First-principles data

DFT-PBEsol predicts that TaCs2Br6 [No. 225] has a ΔHf of -1.50 eV per atom.